a regular As-As bond with added 2 H near the interface of Al2O3 on As-terminated In0.5Ga0.5As(001) (1.2 Å into the In0.5Ga0.5As from interface 2, the lower As-terminated (001) face of In0.5Ga0.5As against Al2O3) was studied in HISS (remark: one site in one model; one charge is only metastable; the passivant doesn't stay bonded at the defect; includes a wider rearrangement of the stack; its depth differs with its charge; the same calculation in HSE06 missed its lab check), where its Fermi level position above the In0.5Ga0.5As VBM where the stable charge state changes between +2 and +1 equals -0.43 eV and its Fermi level position above the In0.5Ga0.5As VBM where the stable charge state changes between +2 and 0 equals -0.41 eV.